formula & case & method & remark & lower limit of log10(uptake rate on TiN(100) / uptake rate on Si₃N₄) at 350 °C & upper limit of the common logarithm of the ratio of the uptake rate on the (100) surface of TiN to that on Si₃N₄ at 350 °C \\
\hline
pristine TiN(100) compared to amorphous Si₃N₄ bearing NH₂ (4.3 nm⁻²) and NH (4.3 nm⁻²) & initial uptake of RuO4 after the inhibitor bis(dimethylamino)dimethylsilane (100 Pa; a layer with a one-molecule gap in each cell wherever it stays), precursor gas at 10 Pa & transition-state theory on optB88-vdW//r2SCAN+rVV10 (no better than guessing on published processes) & r2SCAN+rVV10 missed its lab check on sticking probabilities; first steps on ideal surfaces, not a film's selectivity; one patch of a glass that a learned potential made; the limits are for a further step that takes 1 s or no time; the slab has a lower form; this approach missed its lab check on selectivity; uptake on TiN(100) is rough & 6.7 & 8.4 \\